compound, symmetry, method, bulk modulus K [GPa]
Pt2CuAl, P4/mmm, GGA-PBEsol, 222